Calculated properties

PET-OMat-S (machine-learned potential) run on Al₂GaIn₂N₅ in R3m finished: average volume per atom = 13.0 Å³/atom
PET-OMAD-S (machine-learned potential) run on Al4Sb3P in P-43m finished: average volume per atom = 26.7 Å³/atom
MACE-MPA-0 (machine-learned potential) run on CrMoN2 in P-3m1 finished: average volume per atom = 9.2 Å³/atom
PET-OMAD-S (machine-learned potential) run on CoMoSi in Amm2, uniaxial [001] strain of +1% finished: average volume per atom = 12.1 Å³/atom